Calculated properties

formula  space group  case  functional  remark  magnetic moment magnitude averaged over atoms [Bohr magnetons]  highest absolute value of the atom-resolved magnetic moments mi [Bohr magnetons]
titanium monosilicide  No. 62  atomic site-swapping disorder, long-range order parameter 0.50, where 1 is ordered and 0 random, begun with parallel moments  r2SCAN on PBEsol geometries  the lattice partly rebuilt itself on relaxing; a cell changed shape, which a film might not allow; this functional tends to overestimate metals' moments; relaxed without spin  0.02  0.52
Co2Si  Pnma  randomly placed Co vacancies, 12.0 per 100 lattice sites, or 18% of the Co sites, begun with parallel moments  r2SCAN on PBEsol geometries  any ferromagnetism of this host is weak, and may not be real; a cell changed shape, which a film might not allow; this functional tends to overestimate metals' moments  0.38  1.41
trichromium silicide  No. 223  atomic site-swapping disorder, long-range order parameter 0.75, where 1 is ordered and 0 random, begun with parallel moments  LDA on PBEsol geometries  -  0.00  0.00